DFT results

PBEsol run on Y2ZrP3 (space group I4/mmm), (100) surface, 5.8 Å film finished: surface energy = 1.69 J/m2